Computed values

r2SCAN meta-GGA run on Ir3Ge7 (Im-3m), (100) surface, ending in Ir (out of IrGe4) over half a plane of Ge, 4 Ge (out of IrGe4) and Ir4Ge4 finished: outward relaxation of surface Ir atoms relative to the slab center = -0.45 Å
r2SCAN meta-GGA run on Mg5TiZn6 (Cmmm), (001) facet, top layer half a plane of Mg, then 3 Zn finished: outward relaxation of surface Mg atoms relative to the slab center = -0.06 Å
r2SCAN meta-GGA run on AsTa3 (C2/c), (001) facet, top layer Ta, then Ta and Ta finished: outward relaxation of surface Ta atoms relative to the slab center = -0.38 Å
r2SCAN meta-GGA run on FeB-type NdPt, (100) facet, top layer Nd, then Pt finished: outward relaxation of surface Nd atoms relative to the slab center = -0.16 Å
r2SCAN meta-GGA run on La3O6Y (R-3), (14-50) facet, top layer O, then LaO finished: outward relaxation of surface O atoms relative to the slab center = -0.24 Å
r2SCAN meta-GGA run on Ca2TeO5 (C2/c), (11-2) surface, ending in O over 2 O finished: outward relaxation of surface O atoms relative to the slab center = -0.07 Å
r2SCAN+rVV10 run on (H3O)Al(H5O2)F5·2H2O (Pc), (010) facet, top layer AlF4, then 6 H finished: outward relaxation of surface Al atoms relative to the slab center = -0.14 Å
r2SCAN meta-GGA run on FSSm (P4/nmm), (100) facet, top layer half a plane of FSSm, then FSSm finished: outward relaxation of surface F atoms relative to the slab center = 1.24 Å, outward relaxation of surface Sm atoms relative to the slab center = 0.15 Å, outward relaxation of surface S atoms relative to the slab center = 0.02 Å